Calculated properties

Crystal & Space group & Case & Functional & E (small strain) [GPa] \\
\hline
zinc(II) sulfide (ZnS) & P6$_3$mc, hexagonal & B4 structure, tensile axis ∥ [2-1-10], uniaxial stress state & r²SCAN & 96 \\